Cs2Mn3Te4 (space group Ibam), Bi substituting for Te, 1 in 16 by DFT-r2SCAN (remark: not the ground state) -> substitution energy E_sub 2.0 eV
Mg₂Ga (space group P6̄2m), Pb substituting for Mg (Pb_Mg) (13-fold site), 1 out of 18 by AM05 (remark: doubtful: it includes the strain energy of another functional's geometry) -> substitution energy E_sub 0.5 eV
Y2CoZn (space group Fm-3m), Cu substituting for Co, 1 in 8 by r2SCAN+rVV10 -> substitution energy E_sub -0.7 eV
Ti₃Nb₃Ge₄ (space group C2), Sb substituting for Ge (Sb_Ge) (site 2 of 3), 1 out of 12 by DFT-r2SCAN -> substitution energy E_sub 1.3 eV
Sn₃GeSe₄ (space group Pm), Bi substituting for Se (Bi_Se) (site 1 of 4), 1 out of 16 by PET-OMAD-S (machine-learned potential) (remark: doubtful: it includes the strain energy of another functional's geometry) -> substitution energy E_sub 1.3 eV
Ag3NbSe2Te2 (space group Cmm2), Pb substituting for Ag (site 2 of 2), 1 in 12 by DFT-r2SCAN -> substitution energy E_sub 0.9 eV
In₂Al₃P₅ (space group Cm), Cd substituting for Al (Cd_Al) (site 2 of 3), 1 out of 9 by DFT-r2SCAN -> substitution energy E_sub 2.1 eV
phi-AgIn2 (space group I4/mcm), Cd substituting for Ag, 1 in 8 by DFT-PBEsol -> substitution energy E_sub 0.3 eV